Computed values

| crystal | case | theory | remark | result |
|---|---|---|---|---|
| α-cristobalite SiO2(101) slab with single (Q3) silanols at a coverage of 4.9 nm⁻² | Cl atom (in AlCl2; bonded to Al; accepting an H bond from O; one of 2 alike) of the adsorbed product of the step O-H* + AlCl3 → O-AlCl2* + HCl, 0.61 nm⁻² coverage | HSE06 ΔSCF on r²SCAN+rVV10 geometries | not checked against measurements; the product may have lower forms | core-level Cl 2p3/2 binding-energy shift (relative to Cl bonded to Al in gaseous AlCl3) -1.31 eV |
| bare Al(111) | Cl atom (in Cl2MoO; bonded to Mo) of the adsorbed product of the step MoO2Cl2 → MoOCl2* + O*, coverage 0.91 per nm² | PBEsol ΔSCF on r²SCAN+rVV10 geometries | not checked against measurements; the product may have lower forms | core-level Cl 2p3/2 binding-energy shift (relative to Cl bonded to Mo in gaseous MoO2Cl2, after adding the adsorbate-free surface's work function) -4.32 eV |
| adsorbate-free Co (0001) facet | Cl atom (bonded to Hf, and to 2 Co of the surface; one of 2 alike) of intact adsorbed HfCl4, 1.19 nm⁻² coverage | r²SCAN ΔSCF on r²SCAN+rVV10 geometries | not checked against measurements | core-level Cl 2p3/2 binding-energy shift (relative to Cl bonded to Hf in gaseous HfCl4, after adding the adsorbate-free surface's work function) -2.18 eV; initial-state part of the Cl 2p3/2 shift (relative to Cl bonded to Hf in gaseous HfCl4, after adding the adsorbate-free surface's work function) 0.55 eV; final-state (screening) part of the Cl 2p3/2 shift (relative to Cl bonded to Hf in gaseous HfCl4, after adding the adsorbate-free surface's work function) -2.73 eV |
| HfO2(-111) (monoclinic, hydroxylated, 2.3 terminal OH nm⁻² + 2.3 bridging OH nm⁻²) | Cl atom (in Cl3Zr; bonded to Zr, and to Hf of the surface; Cl-Zr 2.61 Å, Cl-surface Hf 2.71 Å) of the adsorbed product of the step O-H* + ZrCl4 → O-ZrCl3* + HCl, 0.76 nm⁻² coverage | HSE06 ΔSCF on r²SCAN+rVV10 geometries | not checked against measurements; the product may have lower forms | core-level Cl 2p3/2 binding-energy shift (relative to Cl bonded to Zr in gaseous ZrCl4) -2.50 eV |
| bare (0001) β-Si3N4 | Cl atom (in BCl2; bonded to B, and to Si of the surface) of reacted BCl3 (split into BCl2 (on N and Si) and Cl (on Si)), 0.67 nm⁻² coverage | r²SCAN ΔSCF on r²SCAN+rVV10 geometries | not checked against measurements; the surface is metastable, as it has a lower form; other products may be lower | core-level Cl 2p3/2 binding-energy shift (relative to Cl bonded to B in gaseous BCl3) 0.02 eV; initial-state part of the Cl 2p3/2 shift (relative to Cl bonded to B in gaseous BCl3) 1.80 eV; final-state (screening) part of the Cl 2p3/2 shift (relative to Cl bonded to B in gaseous BCl3) -1.78 eV |
| amorphous InGaZnO4 with 6.9 OH per nm² | Cl atom (in Cl5Si2; bonded to Si; one of 5 alike) of reacted Si2Cl6 (split into Cl5Si2 (on O) and Cl (on Ga)), coverage 0.86 per nm² | HSE06 ΔSCF on r²SCAN+rVV10 geometries | not checked against measurements; one small patch, and a learned potential made the glass; the surface is metastable, as it has a lower form; other products may be lower | core-level Cl 2p3/2 binding-energy shift (relative to Cl bonded to Si in gaseous Si2Cl6) -1.39 eV |
| bare Mo(110) | Cl atom (bonded to Si) of intact adsorbed SiH2Cl2, coverage 0.89 per nm² | r²SCAN ΔSCF on r²SCAN+rVV10 geometries | not checked against measurements; at best metastable, as a reacted form is lower | core-level Cl 2p3/2 binding-energy shift (relative to Cl bonded to Si in gaseous SiH2Cl2, after adding the adsorbate-free surface's work function) -2.69 eV; initial-state part of the Cl 2p3/2 shift (relative to Cl bonded to Si in gaseous SiH2Cl2, after adding the adsorbate-free surface's work function) -0.25 eV; final-state (screening) part of the Cl 2p3/2 shift (relative to Cl bonded to Si in gaseous SiH2Cl2, after adding the adsorbate-free surface's work function) -2.44 eV |
| bare Si(100), with buckled dimers (p(2×2)) | Cl atom (in ClMoO2; bonded to Mo) of the adsorbed product of the step MoO2Cl2 → MoO2Cl* + Cl*, coverage 0.85 per nm² | r²SCAN ΔSCF on r²SCAN+rVV10 geometries | not checked against measurements; the product may have lower forms; less sure, as electrons probably drifted into a level that the hole pulls down | core-level Cl 2p3/2 binding-energy shift (relative to Cl bonded to Mo in gaseous MoO2Cl2) -2.62 eV; final-state (screening) part of the Cl 2p3/2 shift (relative to Cl bonded to Mo in gaseous MoO2Cl2) -2.07 eV |
| bare Cu(111) | Cl atom (in Cl3MoO; bonded to Mo, and to Cu of the surface; one of 2 alike) of the adsorbed product of the step MoOCl4 → MoOCl3* + Cl*, coverage 1.14 per nm² | RPBE ΔSCF on r²SCAN+rVV10 geometries | not checked against measurements; may be in another magnetic state; the product may have lower forms | core-level Cl 2p3/2 binding-energy shift (relative to Cl bonded to Mo in gaseous MoOCl4, after adding the adsorbate-free surface's work function) -2.75 eV |
| 4H-SiC(0001) surface with each topmost Si atom capped by one H atom | Cl atom (in Cl3Hf; bonded to Hf; Cl-Hf 2.33 Å) of the adsorbed product of the step Si-H* + HfCl4 → Si-HfCl3* + HCl, 1.02 nm⁻² coverage | r²SCAN ΔSCF on r²SCAN+rVV10 geometries | not checked against measurements; the product may have lower forms | core-level Cl 2p3/2 binding-energy shift (relative to Cl bonded to Hf in gaseous HfCl4) -2.06 eV; initial-state part of the Cl 2p3/2 shift (relative to Cl bonded to Hf in gaseous HfCl4) -0.61 eV; final-state (screening) part of the Cl 2p3/2 shift (relative to Cl bonded to Hf in gaseous HfCl4) -1.45 eV |
| bare MgO(100) surface | Cl atom (bonded to Hf, and to Mg of the surface; one of 4 alike) of intact adsorbed HfCl4, 0.71 nm⁻² coverage | PBEsol ΔSCF on r²SCAN+rVV10 geometries | not checked against measurements; a bond of the surface opens | core-level Cl 2p3/2 binding-energy shift (relative to Cl bonded to Hf in gaseous HfCl4) -2.60 eV |
| hydroxylated monoclinic ZrO2(-111), with 4.5 bridging OH per nm² | Cl atom (bonded to Hf; one of 2 alike) of intact adsorbed HfCl4, coverage 0.75 per nm² | HSE06 ΔSCF on r²SCAN+rVV10 geometries | not checked against measurements; a bond of the surface opens | core-level Cl 2p3/2 binding-energy shift (relative to Cl bonded to Hf in gaseous HfCl4) -3.10 eV |
| adsorbate-free Rh (111) facet | Cl atom (bonded to Al, and to Rh of the surface) of intact adsorbed AlMeCl2, 1.01 nm⁻² coverage | r²SCAN ΔSCF on r²SCAN+rVV10 geometries | not checked against measurements | core-level Cl 2p3/2 binding-energy shift (relative to Cl bonded to Al in gaseous AlMeCl2, after adding the adsorbate-free surface's work function) -2.20 eV; initial-state part of the Cl 2p3/2 shift (relative to Cl bonded to Al in gaseous AlMeCl2, after adding the adsorbate-free surface's work function) 0.80 eV; final-state (screening) part of the Cl 2p3/2 shift (relative to Cl bonded to Al in gaseous AlMeCl2, after adding the adsorbate-free surface's work function) -3.00 eV |
| bare (010) surface of NiSi (space group Pnma, b < a and b < c) | Cl atom (bonded to Ti, and to Ni of the surface) of intact adsorbed TiCl4, 0.89 nm⁻² coverage | r²SCAN ΔSCF on r²SCAN+rVV10 geometries | not checked against measurements; the thin slab distorts; the surface is metastable, as it has a lower form; may be in another magnetic state; at best metastable, as a reacted form is lower | core-level Cl 2p3/2 binding-energy shift (relative to Cl bonded to Ti in gaseous TiCl4, after adding the adsorbate-free surface's work function) -3.00 eV; initial-state part of the Cl 2p3/2 shift (relative to Cl bonded to Ti in gaseous TiCl4, after adding the adsorbate-free surface's work function) -0.26 eV; final-state (screening) part of the Cl 2p3/2 shift (relative to Cl bonded to Ti in gaseous TiCl4, after adding the adsorbate-free surface's work function) -2.74 eV |
| (0001) face of ruthenium with 25% of its hcp hollows filled by oxygen in a 2×2 superstructure | Cl atom (bonded to In) of intact adsorbed InCl3, 0.99 nm⁻² coverage | RPBE ΔSCF on r²SCAN+rVV10 geometries | not checked against measurements; partly dissociated, with a bond stretched by over 18%; at best metastable, as a reacted form is lower | core-level Cl 2p3/2 binding-energy shift (relative to Cl bonded to In in gaseous InCl3, after adding the adsorbate-free surface's work function) -2.89 eV |
| a-Al2O3 (7.2 OH/nm²) | Cl atom (bonded to Si; accepting 2 H bonds from O) of intact adsorbed SiH2Cl2, 0.90 nm⁻² coverage | PBEsol ΔSCF on r²SCAN+rVV10 geometries | not checked against measurements; one small patch, and a learned potential made the glass; the surface is metastable, as it has a lower form; a bond of the surface opens | core-level Cl 2p3/2 binding-energy shift (relative to Cl bonded to Si in gaseous SiH2Cl2) -2.89 eV |